First-principles data

| Crystal | Case | Functional | Remark | Δ(E_vac − E_VBM) relative to the bare film (bulk VBM, mean of the two faces) [eV] |
|---|---|---|---|---|
| unsupported 8-cation-layer (101) slab cleaved from ferroelectric o-ZrO₂ (Pca21) | polar axis c, with 1 × (Cl⁻ added on the positive face and H⁺ added on the negative face) per 37 Å² cell | r2SCAN+rVV10 | not checked against measurements; the bare film is only metastable; sensitive to the arrangement of H | -0.07 |